Computed values

[optB88-vdW//rev-vdW-DF2] the reaction SiH3Cl* → SiH3* + Cl* on Si-terminated C54-TiSi2(111) precovered with 3.7 N(CH3)2 per nm², 1.36 nm² cell (remark: not checked against measurements; an adsorbed state may be short-lived; it may split as it lands): ΔE of reaction with adsorbates at infinite separation = -0.15 eV
[DFT-HSE06] wurtzite aluminium nitride [No. 186], Zn_Al, charge +1, spin 1, about Cs symmetry, nucleus: N with 4 Al at 1.88 to 1.91 Å, 2.98 Å from the atom with the most spin, mean of 3 alike: ¹⁴N Fermi contact hyperfine constant = 0.96 MHz, dipolar hyperfine coupling T of ¹⁴N (A∥ = A_iso + 2T) = 1.37 MHz, quadrupolar coupling constant C_Q for nitrogen-14 = 0.36 MHz, η_Q = 0.16, net spin within the atom's Voronoi cell = 0.048 electrons, site-projected net spin of s character (PAW sphere) = 0.001 electrons
[B3LYP-D4/C-PCM with no outer waters] [Ru(C3H4N2)2(H2O)4]²⁺ complex in water, octahedral, singlet, ligand bound by 2 ring N, protonated at ring N ×2; ligand, in any protonation state: pyrazole: Ru–N_ring bond distance = 2.027 Å, length of the shortest Ru–OH₂ bond = 2.132 Å, maximum Ru–O(water) bond length = 2.182 Å
[DFT-PBEsol] a CuInP2S6-type monolayer of AgGaP2S6, in a form with no polar shift, on the polar form's lattice (remark: not checked against measurements; it has no polar well): energy relative to the polar phase = 0.0 meV per 10-atom cell
[DD-PBE0 on HSE06 geometries] monoclinic zirconium(IV) oxide [No. 14], Sc_Zr, charge 0, spin 1/2, about C1 symmetry, nucleus: O with 2 Zr at 2.17 to 2.26 Å and 1 Sc at 2.20 Å, with the most spin (remark: a lower, rearranged state exists): isotropic hyperfine parameter a for ¹⁷O = -40.1 MHz, A_dip(¹⁷O) (A∥ = A_iso + 2A_dip) = -120 MHz, ¹⁷O nuclear quadrupole coupling e²Qq/h = -14.3 MHz, net spin within the atom's Voronoi cell = 0.817 electrons
[RPBE ΔSCF on r2SCAN+rVV10 geometries] bare cubic TaN(100), distorted, F atom (in C4F2; bonded to C; one of 2 alike) of reacted hexafluorobutadiene (split into C4F2 (on N and Ta) and 4 × F (on Ta)), coverage 0.65 per nm² (remark: not checked against measurements; the thin slab distorts; the surface is metastable, as it has a lower form; the slab is probably too thin, so it may be 0.4 eV off; other products may be lower): core-level F 1s binding-energy shift (relative to F bonded to C in gaseous C4F6, a weighted mean over 6 such atoms, after adding the adsorbate-free surface's work function) = -4.42 eV
[harmonic transition-state theory on RPBE//rev-vdW-DF2] Ru(acac)2(CO)2* -> Ru(acac)2(CO)* + CO* on Ru(0001), O precoverage 5.0 per nm², 1.59 nm² cell, acac: acetylacetonate (remark: may be too fast, as any rise to the separated fragments isn't counted; the reactant is unbound in this method, so this means little): log₁₀ of the forward rate constant k_f (s⁻¹) at 200 °C = 9.7, log₁₀ of the forward rate constant k_f (s⁻¹) at 300 °C = 10.3, log₁₀ of the forward rate constant k_f (s⁻¹) at 400 °C = 10.6
[DFT-HSE06] α-quartz silicon(IV) oxide [No. 154], nearest-neighbor Li_i–N_O pair, charge +1, spin 1/2, about C1 symmetry, nucleus: O with 2 Si at 1.60 to 1.62 Å, 2.67 Å from the atom with the most spin: ¹⁷O HFC principal value A_ii (lowest in magnitude) = 2.47 MHz, oxygen-17 hyperfine interaction tensor eigenvalue with the middle absolute value = 2.57 MHz, oxygen-17 hyperfine interaction tensor eigenvalue farthest from zero = -12.9 MHz, core spin-polarisation contribution to A_iso(¹⁷O) = 3.99 MHz
[RPBE on r2SCAN geometries] Ti2AlN [No. 194], Mn_N (remark: not checked against measurements): heat of solution of manganese (references: bulk Mn, N2) = 7.12 eV
[HSE06 on r2SCAN geometries] indium zinc oxide (amorphous, 2 In per 1 Zn), O atom (bonded to 3 In and 1 Zn; 3.24 Å from the defect) at an O vacancy holding one H (charge +1; as H on metal; the missing O was bonded to 4 In; nearest metals In at 2.1 Å, In at 2.2 Å, In at 2.4 Å, In at 2.8 Å and Zn at 3.7 Å) (remark: such values missed their lab check; a learned potential made the glass; the structure isn't a minimum in HSE06): nuclear quadrupole coupling constant C_Q of ¹⁷O = -2.26 MHz
[r2SCAN+rVV10] adsorbed B2H6 on a bare β-Si3N4 (0001) surface, coverage 0.67 per nm², intact (remark: not checked against measurements; the surface is metastable, as it has a lower form; at best metastable, as a reacted form is lower in r2SCAN+rVV10): ΔE_ads (negative means binding) = -0.83 eV
[DFT-r2SCAN] amorphous multicomponent oxide with In, Ga and Zn cations in a mole ratio of 1:1:2, In atom (bonded to 5 O; 2.39 Å from the defect) at interstitial H (charge -1; as a hydroxyl; nearest metals Zn at 2.2 Å, In at 2.4 Å, Zn at 2.4 Å, Zn at 2.7 Å and Zn at 3.0 Å) (remark: such values missed their lab check, which had only other elements; a learned potential made the glass; it may ionize in a larger cell; metals trap two of the electrons, and in HSE06 such forms are almost never as stable as charge +1): C_Q (e²qQ/h) of ¹¹⁵In = 83 MHz, asymmetry parameter η of the electric field gradient tensor = 0.74
[optB86b-vdW on r2SCAN geometries] nickel disilicide [No. 225], interstitial Au diffusion (remark: not checked against measurements): migration barrier in all three dimensions = 1.64 eV, formation energy of the highest transition state for Au migration, referenced to bulk Au = 4.91 eV
[r2SCAN molecular dynamics] clean W(100) surface, one impact of a neutral 25 eV He atom, incident along the normal, on a line that passes 1.63 Å from W at the top and 1.06 Å from W 1.5 Å below the top, slab at 0 K, depths below the host's highest atom, negative above it (remark: one trajectory, not a mean): projectile kinetic energy E_k at time 12.2 fs = 15.41 eV, projectile kinetic energy E_k at time 14.7 fs = 15.51 eV, projectile kinetic energy E_k at time 26.1 fs = 1.49 eV, projectile kinetic energy E_k at time 56.6 fs = 10.54 eV, projectile kinetic energy E_k at time 114 fs = 6.09 eV, projectile kinetic energy E_k at time 215 fs = 2.46 eV
[r2SCAN ΔSCF] a-InGaZnO4 obtained at a quenching rate of 3 K ps⁻¹, Ga atom (with a share of the trapped electrons; neighbours O at 1.89, 1.89 and 1.99 Å; nearest metal Zn at 2.50 Å; 1.43 Å from the defect) at an O vacancy with one H 2.4 Å away (charge -1; as H on metal; the missing O was bonded to 2 Ga and 1 Zn; the metals nearest to the vacant site are Zn at 1.4 Å, Ga at 1.4 Å, Ga at 2.0 Å, Zn at 3.4 Å and Zn at 3.7 Å) (remark: not checked against measurements; a learned potential made the glass; it may ionize in a larger cell; metals trap two of the electrons, and in HSE06 such forms are almost never as stable as charge +1; without the cell's charged background, about 0.2 eV higher per unit of positive charge): Ga 2p core-level shift (CLS) from the mean Ga binding energy in the pristine film = -0.83 eV
[harmonic transition-state theory on optB88-vdW//rev-vdW-DF2] reaction Ir(MeCp)(chd)* → Ir(MeCp)* + chd* on Ir(211) precovered with 5.5 H per nm², 1.82 nm² cell, chd: 1,3-cyclohexadiene (remark: the same calculation in rev-vdW-DF2 missed its lab check on clean surfaces' barriers; may be too fast, as any rise to the separated fragments isn't counted): log₁₀ of the reaction probability per gas-surface collision at 300 °C, without blocking by the layer = 0.0
[r2SCAN on r2SCAN+rVV10 geometries] Ge(100)-(2×1), with one H on each dimer atom, Al atom (in C4H10AlO; bonded to O and C, and to Ge of the surface) of the adsorbed product of the step Ge-H* + AlMe2(OiPr) → Ge-AlMe(OiPr)* + CH4, coverage 0.78 per nm² (remark: the product may have lower forms): Q_Bader of Al (ground state) = 2.17 e, Bader charge of Al with the core hole (hole charge included) = 1.70 e, Bader electron gain ΔN of the adsorbate in response to core ionization (overestimates the transferred charge) = 1.02
[rev-vdW-DF2 with HSE06 band edges] ScAl7N8 [Cm], Nb on Al's site, an ordered alloy, on the 2a site with 4 N neighbours at a mean 1.91 Å, with the pure elements as reservoirs (remark: not checked against measurements): formation energy (E_F = E_g/2) = 2.60 eV, lowest-formation-energy charge state at midgap = 2 e
[r2SCAN+rVV10] α-In2Se3-type monolayer of In2Se2Te (Se-In-Te-In-Se from the bottom), uniform polarization reversal at fixed lattice, starting with the fourfold metal below and sixfold above, s is the path length over all atoms (remark: not checked against measurements): electrostatic potential discontinuity Δφ(s = 2.07 Å), upper vacuum minus lower = -0.45 V, electrostatic potential discontinuity Δφ(s = 2.39 Å), upper vacuum minus lower = -0.22 V, electrostatic potential discontinuity Δφ(s = 2.63 Å), upper vacuum minus lower = 0.00 V
[DFT-HSE06] α-aluminum(III) oxide [No. 167], Ir_Al, charge +2, spin 1, about C1 symmetry, nucleus: O with 3 Al at 1.93 to 2.11 Å and 1 Ir at 1.94 Å, 1.94 Å from the atom with the most spin: ¹⁷O HFC principal value A_ii (lowest in magnitude) = -3.90 MHz, oxygen-17 hyperfine interaction tensor eigenvalue with the middle absolute value = 6.45 MHz, oxygen-17 hyperfine interaction tensor eigenvalue farthest from zero = -13.2 MHz, core spin-polarisation contribution to A_iso(¹⁷O) = 6.30 MHz
[ωB97M-V//ωB97X-D3(BJ)] the gas-phase dissociation Hf(vinyl)(NMe2)3⁺ → Hf(NMe2)3 + C2H3⁺ (remark: not checked against measurements): reaction energy for dissociation at 0 K = 5.26 eV
[DFT-r2SCAN] indium zinc oxide (amorphous, 5 In per 1 Zn), 102 O atoms, defect-free, quenched sample 7 (remark: not checked against measurements; a learned potential made the glass): standard deviation of per-atom O 1s binding-energy shifts in the initial-state approximation = 0.30 eV, lowest O 1s core-electron binding energy (CEBE) shift from the site average in the initial-state picture = -0.85 eV, largest upward shift of the O 1s core-level binding energy from its site-averaged value (initial-state model) = 0.73 eV
[DFT-HSE06] hafnium(IV) silicate [No. 141], nearest-neighbor P_Si–La_Hf pair, charge -1, spin 1/2, about C1 symmetry, nucleus: P with 4 O at 1.58 to 1.68 Å, part of the defect and with the most spin (remark: this charge is never the stable one; the isotropic part lacks core polarization): A_iso(³¹P) = 2788 MHz, anisotropic part of the ³¹P hyperfine tensor, (A∥ − a_iso)/2 = 136 MHz
[LAK on r2SCAN geometries] gallium zinc oxide (amorphous, 1 Ga per 1 Zn), Ga atom (bonded to 4 O; 3.75 Å from the defect) at an O vacancy holding one H (charge -1; as H on metal; the missing O was bonded to 2 Ga and 1 Zn; nearest metals Ga at 1.8 Å, Ga at 1.8 Å, Zn at 2.4 Å, Zn at 3.0 Å and Zn at 3.3 Å) (remark: such values missed their lab check; a learned potential made the glass; metals trap two of the electrons; the sign means little, as η is near 1): gallium-71 quadrupolar coupling C_Q = -14.7 MHz
[rev-vdW-DF2] the reaction SiH3CH3* → SiH2CH3* + H* on Si-terminated IrSi(011) (axes b < a < c) precovered with 5.1 F per nm², 1.57 nm² cell (remark: this method missed its lab check on clean surfaces' barriers; the clean surface's value is doubtful): transition-state destabilization relative to the clean surface, both energies referenced to the gas (positive = less stable) = -0.31 eV
[ωB97M-V//ωB97X-D3(BJ)] gas-phase dissociative electron attachment e⁻ + MnCp(CO)(NH3) → MnCp(CO)⁻ + NH3 (remark: not checked against measurements; a ground state's spin is unsure; spin-contaminated): E_th (thermochemical, 0 K) = 0.03 eV
[r2SCAN with semicore states] indium gallium oxide (amorphous, 2 In per 1 Ga), In atom (bonded to 6 O at 2.06 to 2.36 Å), defect-free, quenched sample 3 (remark: such values missed their lab check, which had only other elements; a learned potential made the glass): C_Q (e²qQ/h) of ¹¹⁵In = 338 MHz
[r2SCAN on r2SCAN+rVV10 geometries] bare (101) surface of anatase TiO2, surface Ti atom (bonded to 5 O, and to F of the adsorbate; 0.8 Å below the adsorbate-free surface's top heavy atom; one of 2 alike) beside intact adsorbed hexafluorobutadiene, coverage 0.86 per nm² (remark: at best metastable, as a reacted form is lower): Q_Bader of Ti (ground state) = 2.28 e
[rev-vdW-DF2] Si2H6* splitting into 2 SiH3* on Si-terminated Mo3Si(110) precovered with 5.9 I per nm², 1.35 nm² cell (remark: the layer rearranges into a higher form than its reference, and a lower one may exist): Si···Si distance in the TS, breaking bond = 2.66 Å, ν‡ (magnitude of the imaginary frequency, fixed slab) = 214 1/cm, transition-state net Bader charge of the adsorbate = -0.12 e, ZPE correction to E_a,fwd = -0.05 eV
[HSE06+D3(BJ)] an O vacancy near the interface of amorphous HfO2 on monolayer WSe2, 5.2 Å into the amorphous HfO2 from interface 1, at a site bonded to 4 Hf (remark: one site in one model; a metastable level; this method missed its lab check; includes rebonding): vertical +1→0 CTL above the VBM of 1L WSe2 = 2.15 eV, lattice relaxation energy following the vertical +1 → 0 transition = 0.99 eV, vertical 0→+1 CTL above the VBM of 1L WSe2 = 0.09 eV, lattice relaxation energy following the vertical 0 → +1 transition = 1.07 eV, offset ΔQ of the potential energy minima in the configuration coordinate diagram, +1/0 = 9.0 amu^½ Å
[RPBE//r2SCAN+rVV10] clean (110) surface of GaAs, reaction Mg (adatom) + Ga (top layer) → Mg (top layer) + Ga (adatom) (incorporation of an adatom), 1.35 nm² cell (remark: not checked against measurements): incorporation energy (negative if favorable) = -0.35 eV
[r2SCAN on HSE06 geometries] hafnium(IV) oxide [No. 29], nearest-neighbor Y_Hf–Al_Hf pair, charge -1, spin 1/2, about C1 symmetry, nucleus: O with 1 Al at 1.90 Å, 1 Hf at 2.29 Å and 1 Y at 2.56 Å, with the most spin (remark: this charge is never the stable one; the electron may be partly the host's own; in a test radical the isotropic part was over 25% off the all-electron value): isotropic hyperfine parameter a for ¹⁷O = -88.6 MHz, A_dip(¹⁷O) (A∥ = A_iso + 2A_dip) = -101 MHz